DFT results

initially bare Al(111), then modified (added Cl: 1.2 per nm²), recoil ejection of Cl from the surface, kick along the outward normal to the Cl atom, which has 1 Cl-Al bond to the surface and is outermost, 0.83 nm² cell at 0 K, one trajectory after a recoil of 4.799 eV by r²SCAN molecular dynamics (remark: the fragment may still share charge with the slab where its flight was stopped) => upward displacement of the Cl atom at 10.26 fs 0.51 Å, upward displacement of the Cl atom at 22.32 fs 1.04 Å, upward displacement of the Cl atom at 36.21 fs 1.58 Å, upward displacement of the Cl atom at 49.36 fs 2.02 Å, upward displacement of the Cl atom at 67.1 fs 2.56 Å, upward displacement of the Cl atom at 83.32 fs 3.00 Å
initially bare amorphous HfO2, then modified (added HCl: 0.8 per nm²), recoil ejection of Cl from the surface, kick along the outward normal to the Cl atom, which has 1 Cl-Hf bond to the surface and is outermost, 1.19 nm² cell at 0 K, one trajectory after a recoil of 6.135 eV by r²SCAN molecular dynamics (remark: a learned potential made the glass) => upward displacement of the Cl atom at 10.3 fs 0.58 Å, upward displacement of the Cl atom at 19.3 fs 1.03 Å, upward displacement of the Cl atom at 29.8 fs 1.51 Å, upward displacement of the Cl atom at 41.8 fs 2.00 Å, upward displacement of the Cl atom at 55.3 fs 2.51 Å, upward displacement of the Cl atom at 70.3 fs 3.02 Å